With PBEsol, we obtain for Sc2GaAlO6 (space group P-6m2) (biaxially strained by -3% in the (0001) plane) a directional harmonic mean hole mass ⟨1/mh*⟩⁻¹ of 1.235 m_0. Calculations on La2Ti2O7 pyrochlore with PBE yield a directional harmonic mean hole mass ⟨1/mh*⟩⁻¹ of 0.653 m_0. With SCAN, we obtain for Al2CS (space group P3m1) a directional harmonic mean hole mass ⟨1/mh*⟩⁻¹ of 0.541 m_0. Calculations on RbK2Mn2F7 (space group I4/mmm) (biaxially strained by +1.5% in the (001) plane) with PBE (remark: not the ground state; doubtful) yield a directional harmonic mean hole mass ⟨1/mh*⟩⁻¹ of 1.649 m_0. Calculations on 18R-ZnS with WC yield a directional harmonic mean hole mass ⟨1/mh*⟩⁻¹ of 0.398 m_0. When ZnS (phase not stated) is measured, the hole mass is 0.58 m_e. Calculations on Hf2S3Se (space group P3m1) with mBJ yield a directional harmonic mean hole mass ⟨1/mh*⟩⁻¹ of 0.406 m_0. Calculations on GaAl3PAs3 (space group Cm) (+1.6% [010] uniaxial strain, lateral dimensions fixed) with WC yield a directional harmonic mean hole mass ⟨1/mh*⟩⁻¹ of 0.216 m_0, an E_strained − E_unstrained of 2.406 meV atom⁻¹ and a σ_uniaxial (tensile > 0) of 2.158 GPa. Calculations on Ge3Si3N8 (space group Pm) ((001) biaxial strain, ε∥ = +1.5%, ε⊥ = 0) with PBEsol yield a directional harmonic mean hole mass ⟨1/mh*⟩⁻¹ of 1.204 m_0, an E_strained − E_unstrained of 7.610 meV atom⁻¹ and a mean in-plane stress σ∥ (positive = tensile) of 7.170 GPa. With PBEsol, we obtain for Ta3BiN4O4 (space group Cm) (remark: doubtful) a directional harmonic mean hole mass ⟨1/mh*⟩⁻¹ of 1.139 m_0. With WC, we obtain for matlockite (PbFCl) (space group P4/nmm) (biaxially strained by +1.5% in the (001) plane) a directional harmonic mean hole mass ⟨1/mh*⟩⁻¹ of 1.451 m_0. Calculations on BaMgSe2 (space group R-3m) with LAK yield a directional harmonic mean hole mass ⟨1/mh*⟩⁻¹ of 0.432 m_0. With rVV10, we obtain for SnGeBi4S8 (space group C2/m) (remark: doubtful) a directional harmonic mean hole mass ⟨1/mh*⟩⁻¹ of 0.461 m_0.